DFT results

| crystal | case | theory | remark | isotropic hyperfine parameter a for ¹⁷O [MHz] | axial component of the ¹⁷O hyperfine tensor, (A∥ − A_iso)/2 [MHz] |
|---|---|---|---|---|---|
| baddeleyite-type hafnium oxide | hafnium vacancy (V_Hf), charge +1, spin 1/2, about C1 symmetry, nucleus: O with 2 O at 1.41 to 1.43 Å and 1 Hf at 2.68 Å, part of the defect, 3.16 Å from the atom with the most spin | r²SCAN on HSE06 geometries | a lower, rearranged state exists; the state is in doubt; in a test radical the isotropic part was over 25% off the all-electron value | -3.92 | -1.09 |